Calculated properties

NbRhSi (012) (Pnma, #62) by r2SCAN meta-GGA => γ_surf 2.64 J/m^2
Cu2MgSiTe4 (I-42m, #121) by DD-RSH-CAM with spin-orbit coupling => computed smallest vertical gap relative to the band gap Eg, both from DD-RSH-CAM 0.09 eV
chalcopyrite AuInTe2 by r2SCAN meta-GGA => shear modulus of elasticity 16 GPa, Young's modulus (Y) 44 GPa
half-Heusler MgCuBi (F-43m) by r²SCAN, with independent particles => imaginary refractive index k of the film at 193 nm 2.12, 193 nm refractive index (RI) of the film 0.75